Simulation summary

crystal; symmetry; method; energy of mixing ΔE_mix (reference states: Ga4GeSb2Te and Al4GeSb2Te, both in space group I-42m) [meV per atom]
AlGa3GeSb2Te; Cm; r²SCAN+D3(BJ); 1.732